| Crystal | Space group | Case | Method | Peak thermoelectric power factor per relaxation time at room temperature [×10¹⁰ W/(m K² s)] | Peak thermoelectric power factor per relaxation time at 600 K [×10¹⁰ W/(m K² s)] | Peak thermoelectric power factor per relaxation time at 900 K [×10¹⁰ W/(m K² s)] |
|---|---|---|---|---|---|---|
| Sr4Ta2O9 | P63/m, #176 | electrons in the conduction band | HSE06 + SOC | 2.9 | 6.2 | 8.4 |
| TiSnO4 | I-4m2, #119 | mobile holes (h⁺) | HSE06 + SOC | 14 | 26 | 35 |
| ordered Sn0.75Ge0.25O2 | Immm, #71 | mobile holes (h⁺) | r2SCAN + SOC | 4.8 | 13 | 23 |
| BaAu2Te2 | I41/amd, #141 | mobile holes (h⁺) | HSE06 + SOC | 7.5 | 21 | 33 |